First-principles data

According to rev-vdW-DF2, Rh(hfac)(CO) adsorbed on Rh(211) (hfac: hexafluoroacetylacetonate) has a d_min(Rh_ads-Rh_surf) of 2.63 Å, a shortest adsorbate-to-substrate C–Rh bond distance of 1.99 Å, a shortest adsorbate-to-substrate O–Rh bond distance of 2.01 Å, a rhodium–carbon bond length in the adsorbate of 1.99 Å, a longest C-O bond length in the adsorbate of 1.32 Å and a d_max(C-C) within the adsorbate of 1.55 Å.